Simulation summary

formula & space group & case & theory & calculated band gap [eV] \\
\hline
Cs1 Nb1 Te4 Tl2 & I-42m & (100) facet, 12.3 Å film & optB88-vdW & 1.1 \\
In3 Sr2 & Fdd2 & - & HSE06 & 0.0 \\